CH$_3$CHO* → CH$_2$CHO* + H* on Cu(111) | rev-vdW-DF2 | C–H distance in the transition state, breaking bond 1.58 Å | absolute value of the transition-state imaginary frequency, frozen slab 976 cm^-1 | net Bader charge of the adsorbate at the transition state -0.50 e | ZPE correction to the forward barrier -0.18 eV
bare InP (110) substrate, surface P atom (bonded to 3 In, and to F of the adsorbate; 0.4 Å below the adsorbate-free surface's top heavy atom) beside reacted F2 (split into F (on P) and F (on In)), surface concentration Γ = 0.68 nm⁻² | r²SCAN on r²SCAN+rVV10 geometries (remark: other products may be lower) | ground-state Bader charge of P 0.20 e | Bader charge on core-ionised P, counting the hole's positive charge 0.14 e
missing O atom with N added, near the boundary of amorphous Al$_2$O$_3$ on amorphous InGaZn$_4$O$_7$, 0.7 Å from interface 1 on the amorphous Al$_2$O$_3$ side | TASK (remark: one site in one model; shallow levels aren't counted) | lowest-formation-energy charge state with the Fermi level at the valence band edge of amorphous InGaZn$_4$O$_7$ 0.00 e | stable charge state at the CBM of amorphous InGaZn$_4$O$_7$ -1 e
a bilayer of α-In2Se3-type In2S3 (fourfold side up) on α-In2Se3-type In2S3 (fourfold side down) in AbBcA BaCcB stacking, sites lettered from the bottom, anions in capitals, doped by two symmetric gates, carriers at 300 K, atoms held fixed, steps are vacuum above minus below, each extrapolated to the plane midway between the outermost atoms | DFT (LDA) (remark: the same calculation in r2SCAN+rVV10 missed its lab check) | potential step at a hole density of 3×10¹³ cm⁻² 15.0 mV | potential step at a hole density of 1×10¹³ cm⁻² 16.8 mV | potential step at a hole density of 0.3×10¹³ cm⁻² 17.5 mV | potential step at zero carrier density 17.8 mV | potential step at an n-type carrier density of 0.3×10¹³ cm⁻² 16.7 mV | potential step at an n-type carrier density of 1×10¹³ cm⁻² 14.6 mV
the reaction Ta(N(CH3)2)N* + H* → TaN* + HN(CH3)2* on N-terminated ε-TaN(10-11) | rev-vdW-DF2 (remark: this method missed its lab check; the saddle is only one stage's, and another may be higher; a lower path, on which other bonds change too, may exist; DFT didn't follow the whole path) | activation barrier with respect to the separately adsorbed reactants 2.41 eV
180° DW on (21-30) in wurtzite-type Al$_{0.750}$Ga$_{0.250}$N, stepped IDB* (a kink each 2½ cells), propagating through movement of those kinks, one randomly drawn configuration (216 sites) | r²SCAN+rVV10 (remark: not checked against measurements) | domain-wall energy 320 mJ/m²
gas-phase ion-pair dissociation e⁻ + ZnFI → ZnF⁺ + I⁻ + e⁻ | r²SCAN-D4//ωB97X-D3(BJ) (remark: not checked against measurements) | thermochemical threshold E$_{th}$(0 K) 9.88 eV
α-quartz SiO$_2$, pair made of a P substitutional on Si and a C substitutional on O, charge +1, spin 1, about C1 symmetry, nucleus: Si with 3 O at 1.60 to 1.61 Å and 1 C at 1.82 Å, 1.82 Å from the atom with the most spin | hybrid DFT (HSE06) | net spin within the atom's Voronoi cell 0.018 electrons | spin-up minus spin-down s occupation in the atom's PAW sphere -0.007 electrons | atomic p spin population ρ$_p$ (PAW sphere) -0.009 electrons | integrated d spin density inside the atomic PAW sphere 0.010 electrons
Zn-Si co-doped wurtzite GaN with 8.33% Zn and 8.33% Si on the cation sites, (0001)-oriented film at 0% biaxial strain, single Ga$_{40}$Zn$_4$Si$_4$N$_{48}$ special quasirandom structure | DFT (LDA) (remark: the same calculation in r2SCAN+rVV10 missed its lab check) | ε$_{xx}$^∞ (x ⊥ c) 5.64 | high-frequency relative permittivity ε$_∞$ along c 5.85
Al$_3$Ir in P6$_3$/mmc, migration of a lattice Al atom into a neighboring V_Al site, 2b → 4f atomic jump on the aluminum sublattice, length 2.8 Å, vector (0.67, 0.33, -0.17) in units of the cell vectors | DFT (r2SCAN) (remark: not checked against measurements; the lattice has imaginary phonons in one or more functionals; the jump passes through an intermediate minimum) | saddle-point energy relative to the initial state 1.11 eV | backward hop barrier 0.04 eV
NH$_3$ on the bare TiN(100) surface, associative (non-dissociative) adsorption at 0.86 nm⁻² | vdW-DF2 | shortest bond from adsorbate N to surface Ti 2.35 Å
amorphous InGaZnO$_4$ with a low mass density of 4.75 g cm⁻³, In atom (bonded to 4 O; to 5 O without the defect; 2.42 Å from the defect) at an O vacancy (charge +2; the missing O was bonded to 1 In, 1 Ga and 1 Zn; nearest metals In at 2.4 Å, Zn at 2.5 Å, Ga at 3.0 Å, Ga at 3.4 Å and Zn at 3.8 Å) | DFT (r2SCAN) (remark: not checked against measurements; a learned potential made the glass; includes a lasting rearrangement of the glass; without the cell's charged background, about 0.2 eV higher per unit of positive charge; with the core hole its sign may differ) | initial-state contribution to the In 1s binding energy shift from the average over In atoms in the defect-free film 0.39 eV | initial-state In 1s core-level binding energy shift relative to the same atom in the defect-free structure 0.29 eV